{"formula": "cleavage of adsorbed SiHOC(CF₃)(CHC(CF₃)(O)) into surface-bound hexafluoroacetylacetonate and SiH on the (111) face of rhodium", "case": "hfac: hexafluoroacetylacetonate", "xc": "r2SCAN+rVV10//rev-vdW-DF2", "remark": "not checked against measurements; the slab's lower magnetic state isn't used", "reaction energy with each species adsorbed separately [eV]": 0.23}
{"formula": "amorphous SiO₂ with 4.1 OH per 100 Å² of surface", "case": "reaction [C4H9O3P]H* + Ru(EtCp)(dmpd) → [C4H9O3P]Ru(EtCp)* + Hdmpd (Ru(EtCp)(dmpd) = (2,4-dimethylpentadienyl)(ethylcyclopentadienyl)ruthenium) at a full inhibitor layer of butylphosphonic acid (bound by BuPO3H2 + OH* → PC4H10O3* + H2O; 3.4 per nm²), 1.45 nm² supercell", "xc": "rev-vdW-DF2//r2SCAN+rVV10", "remark": "not checked against measurements; one patch of a glass that a learned potential made; the separated products may be too high; the slab has a lower form", "reaction energy between isolated reactants and isolated products [eV]": 1.25}
{"formula": "the reaction SiH4* → SiH3* + H* on Mo(110)", "xc": "optB88-vdW//rev-vdW-DF2", "remark": "not checked against measurements", "reaction energy with each species adsorbed separately [eV]": -0.36}
{"formula": "amorphous Si3N4 with 4.3 NH2 and 4.3 NH per nm²", "case": "reaction [C6H4N3]* + Ru(tmm)(CO)3 → [C6H4N3]Ru(tmm)(CO)2* + CO (Ru(tmm)(CO)3 = tricarbonyl(trimethylenemethane)ruthenium) at a full inhibitor layer of benzotriazole (bound by benzotriazole + NH2* → C6H4N3* + NH3; 3.4 per nm²), less one molecule per cell,, 1.16 nm² cell", "xc": "rev-vdW-DF2//r2SCAN+rVV10", "remark": "not checked against measurements; its edge-sharing tetrahedra may be unusually reactive; one patch of a glass that a learned potential made; the slab has a lower form", "energy of the adsorbed products relative to the separated reactants [eV]": 0.79, "reaction energy between isolated reactants and isolated products [eV]": 0.79}
{"formula": "bare Ru(0001)", "case": "reaction Ru(tmm)(CO)3 → C7H5O3Ru* + H* (by C-H scission; Ru(tmm)(CO)3 = tricarbonyl(trimethylenemethane)ruthenium) at a full inhibitor layer of ethanethiol (bound by EtSH → C2H5S* + ½ H2; 6.3 per nm²), 1.57 nm² cell", "xc": "rev-vdW-DF2//r2SCAN+rVV10", "remark": "not checked against measurements; the inhibitors move aside, over an unknown barrier", "energy of the adsorbed products relative to the separated reactants [eV]": 2.15}
{"formula": "pristine W(110)", "case": "reaction SiMe2(nOct)(NMe2) → C12H28NSi* + H* (by C-H scission; SiMe2(nOct)(NMe2) = (dimethylamino)dimethyl(octyl)silane), 1.48 nm² supercell", "xc": "r2SCAN+rVV10", "remark": "not checked against measurements", "energy of the adsorbed products relative to the separated reactants, with surface annealing [eV]": -3.09}
{"formula": "amorphous HfO₂ with 6.7 OH per 100 Å² of surface", "case": "reaction [C6H6N]* + MoO2Cl2 → Cl* + [C6H6N]MoO2Cl at a full inhibitor layer of aniline (bound by aniline + OH* → C6H6N* + H2O; 4.2 per nm²), less one molecule per cell,, 1.19 nm² supercell", "xc": "r2SCAN+rVV10", "remark": "not checked against measurements; in the adsorbed product the ligand only bridges to the surface; one patch of a glass that a learned potential made", "energy of the adsorbed products relative to the separated reactants [eV]": -0.33}
{"formula": "the reaction Ti(CH3)Cl2* → TiCl2* + CH3* on Al-terminated γ-TiAl(110)", "xc": "optB88-vdW//rev-vdW-DF2", "remark": "this method puts whole depositions too far uphill", "reaction energy with each species adsorbed separately [eV]": 0.26}
{"formula": "reaction Ti(N(CH3)2)2Cl2* + Si* → Ti(N(CH3)2)2Cl* + SiCl* on Si-terminated C54-TiSi2(111)", "xc": "optB88-vdW//rev-vdW-DF2", "remark": "this method puts whole depositions too far uphill; the surface itself rearranges", "reaction energy with each species adsorbed separately [eV]": 0.57}
{"formula": "amorphous Al2O3 with 7.2 OH per nm²", "case": "reaction [C6H6N]* + Mo(C6H6)2 → [C6H6N]Mo(C6H6)* + C6H6 at a full inhibitor layer of aniline (bound by aniline + OH* → C6H6N* + H2O; 4.5 per nm²), 1.11 nm² cell", "xc": "rev-vdW-DF2//r2SCAN+rVV10", "remark": "not checked against measurements; a structure isn't fully relaxed; one patch of a glass that a learned potential made; the slab has a lower form", "energy of the adsorbed products relative to the separated reactants [eV]": 2.08, "reaction energy between isolated reactants and isolated products [eV]": 2.32}
{"formula": "decomposition of CH₃CH₂CH₃* into CH₃CH₂CH₂* and H* over the Mo/Si-terminated (110) facet of MoSi₂ in its tetragonal phase", "xc": "RPBE//rev-vdW-DF2", "remark": "not checked against measurements", "reaction energy with each species adsorbed separately [eV]": 0.66}
{"formula": "pristine Cu(111)", "case": "reaction MoO2Cl2 → MoO2Cl* + Cl* at a full inhibitor layer of butanethiol (bound by BuSH → C4H9S* + ½ H2; 6.1 per nm²), less one molecule per cell,, 1.48 nm² supercell", "xc": "rev-vdW-DF2//r2SCAN+rVV10", "remark": "not checked against measurements; the inhibitors move aside, over an unknown barrier", "energy of the adsorbed products relative to the separated reactants [eV]": -0.70}